{"compound": "an O vacancy near the interface of amorphous ZrO2 on amorphous SiO2", "system": "5.7 Å into the amorphous ZrO2 from interface 2, at a site bonded to 3 Zr", "method": "HSE06", "remark": "one site in one model; a lower structure may be missing; this method missed its lab check", "(+2/+1) charge transition level above the VBM of amorphous ZrO2 [eV]": 3.39, "(+2/+1) charge transition level below the CBM of amorphous ZrO2 [eV]": 1.67, "(+2/+1) charge transition level above the VBM of amorphous SiO2 [eV]": 3.95, "(+2/+1) charge transition level below the CBM of amorphous SiO2 [eV]": 3.52}
{"compound": "substitutional aluminum (Al_Zr) near the interface in an amorphous ZrO2-on-Al2O3 stack, both layers amorphous", "system": "0.7 Å from interface 1 in a-ZrO2, coordinated by 7 O", "method": "HISS", "remark": "one site in one model; includes a wider rearrangement of the stack; involves a charge at which the stack's own anions bond to each other; the same calculation in HSE06 missed its lab check", "(+1/-1) charge transition level above the VBM of amorphous ZrO2 [eV]": 1.94}